Calculated properties

Interstitial Cu at the Ga core of the 60° perfect dislocation in GaAs (#216) (Burgers vector 1/2⟨110⟩, line along ⟨110⟩, glide plane (111), core structure: glide set, with a 5/7 ring and a single period, one defect per 16.0 Å of line) was studied in dielectric-dependent r2SCAN hybrid on r2SCAN geometries (remark: the same calculation in r2SCAN missed its lab check in Si; includes the potential of a charged line, which depends on the cell), where its binding energy to the dislocation (positive = attractive) for a mid-gap Fermi level, charge state -1 at the core and +1 in the bulk equals 0.53 eV.

Within r2SCAN, interstitial oxygen at the basal 90° Shockley partial with an carbon core in SiC (#186) (4H polytype, Burgers vector 1/3⟨1-100⟩, line along ⟨11-20⟩, glide plane (0001), core structure: glide set, with the single-period reconstruction, one defect per 12.3 Å of line) (remark: this method missed its lab check in Si; the core shifts or is rebuilt, so it depends on the defects' spacing) is found to have a binding energy to the dislocation (positive = attractive) for a mid-gap Fermi level, charge state +1 at the core and 0 in the bulk of 4.94 eV and a defect–dislocation interaction energy at defect charge q = 0, with attraction counted as positive of 4.52 eV.